Calculated properties

the gas-phase dissociation CdI2 → CdI + I by ωB97M-V//ωB97X-D3(BJ) (remark: not checked against measurements) -> ΔE_diss(0 K) 2.87 eV